Simulation summary

Pt6Zn2PbSb3 [Pm] was studied in SevenNet-l3i5 (machine-learned potential), where its incompressibility equals 101 GPa.
Within r²SCAN, Ca2SiTe2Se2 [Cmmm] is found to have an incompressibility of 35 GPa.